Simulation summary

At the HSE06 hybrid DFT level, Au2Pt (space group I4/mmm) shows a density of states within about 0.2 eV of the Fermi level of 0.308 states/eV per atom and a mean Fermi velocity of 11.23 10⁵ m/s.
At the r2SCAN meta-GGA level, Sc4Co (space group I4/m) (+0.5% biaxial strain in the (100) plane) shows a density of states within about 0.2 eV of the Fermi level of 1.101 states/eV per atom, an energy relative to the unstrained cell of 0.237 meV/atom and a mean in-plane stress, positive in tension of 0.343 GPa.